[r²SCAN] Nb3Co in Pm-3n: bulk modulus K = 187 GPa
[r2SCAN+rVV10] BaAgInSn2 in I4mm: total magnetic moment per atom = 0.00 Bohr magnetons per atom